DFT results

Pd<sub>7</sub>Y in Fm-3m, neutral missing palladium atom (next to 10 Pd and 2 Y), 32-atom supercell
functional: DFT (PBEsol)
DOS within ~0.4 eV of E<sub>F</sub>: 1.037 states/eV per atom